DFT results

compound & case & theory & remark & isotropic ⁷⁹Br hyperfine coupling a [MHz] & axial ⁷⁹Br hyperfine coupling b (A∥ = a + 2b) [MHz] \\
\hline
bixbyite In2O3 & bromine replacing oxygen, charge +2, spin 1/2, about C1 symmetry, nucleus: Br with 1 O at 2.36 Å and 4 In at 2.48 to 2.97 Å, part of the defect, 2.36 Å from the atom with the most spin & DD-PBE0 on HSE06 geometries & the isotropic part lacks core polarization & 391 & 212 \\